## low-density amorphous InGaZnO$_4$ (4.75 g/cm³), Ga atom (bonded to 4 O; 3.72 Å from the defect) at interstitial H (charge -1; as a hydroxyl; nearest metals In at 2.7 Å, In at 2.8 Å, In at 2.8 Å, Ga at 2.8 Å and Ga at 2.9 Å)
HSE06 on r²SCAN geometries results
remark: such values missed their lab check; a learned potential made the glass; it may ionize in a larger cell; metals trap two of the electrons, and in HSE06 such forms are almost never as stable as charge +1; includes a lasting rearrangement of the glass
⁷¹Ga QCC (C_Q): 16.3 MHz